Computed values

## Ta<sub>2</sub>Mo<sub>2</sub>Ge<sub>3</sub>Si<sub>5</sub> (space group Amm2, #38)
MACE-MPA-0 (machine-learned potential) results
bulk modulus: 195 GPa